CoGa$_{35}$N$_{36}$ in P3m1; r2SCAN meta-GGA; ρ$_{calc}$: 6.09 g/cm^3; formation energy ΔE$_{cp}$ relative to the most competing phases: 20 meV per atom; cohesive energy per atom: 4.46 eV atom⁻¹
Y$_{15}$Ag$_{16}$BiSe$_{32}$ (1$\bar{1}$0) surface in P1; r2SCAN meta-GGA (remark: perhaps lowered by a distortion); surface formation energy: 0.55 J/m²
SrMg$_8$Ga$_4$ in I4/mmm, interstitial oxygen (O$_{\mathrm{i}}$); BEEF-vdW; binding energy of a single interstitial O atom: 4.86 eV; relaxation volume of one O interstitial: -7.6 Å^3; O-induced change in net cell magnetic moment (one atom added): 0.00 Bohr magnetons
stannite-type Cu$_2$CdSnTe$_4$; r2SCAN+rVV10; shear modulus G: 20 GPa; elastic modulus: 54 GPa